Simulation summary

formula, symmetry, case, method, remark, result
RhCo2Ni, Pmm2, -1.2% uniaxial strain along [010], PET-OMat-S (machine-learned potential), -, "energy relative to the unstrained cell 1.499 meV/atom; uniaxial stress, positive in tension -3.339 GPa"
Sr4MoFe3O12, No. 123, -3% uniaxial strain along [100], PBEsol, doubtful, energy relative to the unstrained cell 5.952 meV/atom
HfZrS4, No. 10, +4.5% shear strain between [010] and [100], PBE+D3(BJ), -, energy relative to the unstrained cell 1.721 meV/atom; shear stress 0.556 GPa
TiSi2O6, No. 5, -1.6% biaxial strain in the (001) plane, PET-MAD-S 1.6+D3(BJ) (machine-learned potential), -, "energy relative to the unstrained cell 1.420 meV/atom; mean in-plane stress, positive in tension -1.047 GPa"